{"formula": "methylated amorphous SiO2 (a model of SiOCH), with 2.8 Si-CH3 and 1.4 OH per nm²", "case": "SiH2I2 adsorbed, 1.45 nm² cell, gas at 10 Pa", "xc": "transition-state theory on ωB97M-V//r²SCAN+rVV10", "remark": "not checked against measurements; one patch of a glass that a learned potential made; the slab may have a lower form", "log10 of the equilibrium fractional coverage by the intact molecule, ignoring reactions (250 °C)": -7.6}
{"formula": "amorphous Al2O3 surface with an OH density of 7.2 nm⁻²", "case": "acetylacetone (enol) adsorbed, 1.11 nm² cell, gas at 10 Pa", "xc": "transition-state theory on optB88-vdW//r²SCAN+rVV10", "remark": "not checked against measurements; one patch of a glass that a learned potential made; the slab has a lower form", "log10 of the equilibrium fractional coverage by the intact molecule, ignoring reactions (250 °C)": -1.0}
{"formula": "bare Ru(0001)", "case": "HfI4 adsorbed on a full inhibitor layer of aniline (bound by aniline → C6H6N* + ½ H2; 1.9 per nm²), 1.57 nm² cell, gas at 10 Pa", "xc": "transition-state theory on optB88-vdW//r²SCAN+rVV10", "remark": "not checked against measurements; with estimated vibrations", "log10 of the equilibrium fractional coverage by the intact molecule, ignoring reactions (250 °C)": 0.0}
{"formula": "W (110), bare", "case": "tricarbonyl(trimethylenemethane)ruthenium adsorbed on a full inhibitor layer of pyridine (bound by pyridine → C5H4N* + ½ H2; 4.7 per nm²), less one molecule per cell,, 1.48 nm² cell, gas at 10 Pa", "xc": "transition-state theory on rev-vdW-DF2//r²SCAN+rVV10", "remark": "not checked against measurements; with estimated vibrations", "log10 of the equilibrium fractional coverage by the intact molecule, ignoring reactions (250 °C)": -8.0}
{"formula": "Mo (110), bare", "case": "iodoethane adsorbed, 1.12 nm² cell, gas at 10 Pa", "xc": "transition-state theory on optB88-vdW//r²SCAN+rVV10", "remark": "not checked against measurements", "log10 of the equilibrium fractional coverage by the intact molecule, ignoring reactions (250 °C)": -0.1}
{"formula": "amorphous Ta2O5 surface with an OH density of 4.7 nm⁻²", "case": "H2 adsorbed on a full inhibitor layer of acetylacetone (enol) (bound by Hacac + OH* → C5H7O2* + H2O; 3.1 per nm²), 1.27 nm² cell, gas at 10 Pa", "xc": "transition-state theory on rev-vdW-DF2//r²SCAN+rVV10", "remark": "r2SCAN+rVV10 missed its lab check on layers' densities and losses; one patch of a glass that a learned potential made; the slab has a lower form", "log10 of the equilibrium fractional coverage by the intact molecule, ignoring reactions (250 °C)": -7.2}
{"formula": "amorphous Si3N4 with 4.3 NH2 and 4.3 NH per nm²", "case": "H2 adsorbed on a full inhibitor layer of hexafluoroacetylacetone (enol) (bound by Hhfac + NH2* → C5HO2F6* + NH3; 1.7 per nm²), 1.16 nm² cell, gas at 10 Pa", "xc": "transition-state theory on HSE06-D3(BJ)//r²SCAN+rVV10", "remark": "r2SCAN+rVV10 missed its lab check on layers' densities and losses; one patch of a glass that a learned potential made; the slab has a lower form", "log10 of the equilibrium fractional coverage by the intact molecule, ignoring reactions (250 °C)": -7.1}
{"formula": "hydroxylated monoclinic ZrO2(-111), with 4.5 bridging OH per nm²", "case": "tetrakis(dimethylamido)hafnium adsorbed on a full inhibitor layer of ethanol (bound by EtOH + OH* → C2H5O* + H2O; 4.5 per nm²), 1.33 nm² cell, gas at 10 Pa", "xc": "transition-state theory on r²SCAN+rVV10", "remark": "not checked against measurements; with estimated vibrations", "log10 of the equilibrium fractional coverage by the intact molecule, ignoring reactions (250 °C)": -9.8}
{"formula": "amorphous HfO2 surface with an OH density of 6.7 nm⁻²", "case": "HfI4 adsorbed on a full inhibitor layer of trimethoxy(propyl)silane (bound by Si(nPr)(OMe)3 + H* → SiC5H13O2* + CH4O; 2.5 per nm²), 1.19 nm² cell, gas at 10 Pa", "xc": "transition-state theory on r²SCAN+rVV10", "remark": "not checked against measurements; one patch of a glass that a learned potential made; with estimated vibrations", "log10 of the equilibrium fractional coverage by the intact molecule, ignoring reactions (250 °C)": -9.8}
{"formula": "Cu (111), bare", "case": "(cyclopentadienyl)tris(dimethylamido)hafnium adsorbed on a full inhibitor layer of hexafluoroacetylacetone (enol) (bound by Hhfac → C5HO2F6* + ½ H2; 2.7 per nm²), less one molecule per cell,, 1.48 nm² cell, gas at 10 Pa", "xc": "transition-state theory on rev-vdW-DF2//r²SCAN+rVV10", "remark": "not checked against measurements; the inhibitors move aside, over an unknown barrier; with estimated vibrations", "log10 of the equilibrium fractional coverage by the intact molecule, ignoring reactions (250 °C)": -7.4}
{"formula": "bare C54-TiSi2(001)", "case": "tetrakis(dimethylamido)hafnium adsorbed on a full inhibitor layer of (dimethylamino)trimethylsilane (bound by SiMe3(NMe2) → SiC3H9* + C2H6N*; 1.3 per nm²), 1.57 nm² cell, gas at 10 Pa", "xc": "transition-state theory on rev-vdW-DF2//r²SCAN+rVV10", "remark": "not checked against measurements; the slab has a lower form; with estimated vibrations", "log10 of the equilibrium fractional coverage by the intact molecule, ignoring reactions (250 °C)": -10.0}
{"formula": "bare Co(0001)", "case": "bis(cyclopentadienyl)cobalt adsorbed on a full inhibitor layer of (dimethylamino)trimethylsilane (bound by SiMe3(NMe2) → SiC5H14N* + ½ H2; 2.0 per nm²), less one molecule per cell,, 1.47 nm² cell, gas at 10 Pa", "xc": "transition-state theory on rev-vdW-DF2//r²SCAN+rVV10", "remark": "not checked against measurements; with estimated vibrations", "log10 of the equilibrium fractional coverage by the intact molecule, ignoring reactions (250 °C)": -2.3}